Calculated properties

HSE06 predicts that W on Ga's site in beta-Ga2O3 in C2/m (charge +1, spin 1, on the Ga site with 6 O at a mean 2.00 Å, about C1 symmetry, nucleus: W with 6 O at 1.95 to 2.11 Å, part of the defect and with the most spin) (remark: transition-metal guests' couplings missed their lab check; much of the isotropic part may be the PAW potential's error; the PAW potential made test molecules' isotropic parts too large; the orbital term is left out, and may be large; the isotropic part lacks core polarization; in a test radical the isotropic part was over 25% off the all-electron value) has a principal ¹⁸³W hyperfine coupling constant (smallest in magnitude) of -118 MHz, a tungsten-183 principal hyperfine parameter (middle by magnitude) of -168 MHz and a ¹⁸³W hyperfine coupling Azz (principal component with the largest absolute value) of -170 MHz.